PBEsol at r2SCAN's lattice predicts that Ga<sub>Si</sub>-C<sub>i</sub> in Si (charge 0, C2v symmetry, local vibrational mode: the 2nd highest of 2, mainly a stretch of Ga-C) has a harmonic wavenumber (64-site cell, one k-point) of 637 cm-1. r²SCAN gives C<sub>Si</sub>-H<sub>i</sub> in alpha-quartz SiO<sub>2</sub> [P3<sub>2</sub>21, #154] (charge +1, C1 symmetry, local vibrational mode: the 3rd highest of 6) (remark: its lab check passed, but had no case like this) a harmonic wavenumber of 1503 cm-1 and a harmonic wavenumber (¹³C in place of ¹²C at the defect's C) of 1465 cm-1.